Calculated properties

With HSE06, we obtain for a substitutional tin atom adjacent to the copper interstitial in diamond cubic Si (charge 0, spin 1/2, about C2v symmetry, nucleus: Si with 4 Si at 2.36 Å, 4.71 Å from the atom with the most spin, mean of 2 alike) (remark: probably depends on the cell's size; the isotropic part lacks core polarization) an eigenvalue of A(²⁹Si) closest to zero of -28.6 MHz, a ²⁹Si principal hyperfine coupling constant (intermediate in magnitude) of -28.6 MHz and a ²⁹Si principal hyperfine coupling constant of largest magnitude of -29.7 MHz.

Calculations on carbon on the silicon site adjacent to a titanium dopant on a silicon site in 4H-SiC (4H polytype, charge -1, spin 1/2, on the quasi-cubic site of Si and the quasi-cubic site of Si, about C1 symmetry, nucleus: Si with 4 C at 1.83 to 1.90 Å, 3.15 Å from the atom with the most spin) with HSE06 (remark: rough, as it's sensitive to the k-mesh; the isotropic part lacks core polarization) yield an eigenvalue of A(²⁹Si) closest to zero of -28.8 MHz, a ²⁹Si principal hyperfine coupling constant (intermediate in magnitude) of -29.3 MHz and a ²⁹Si principal hyperfine coupling constant of largest magnitude of -32.2 MHz.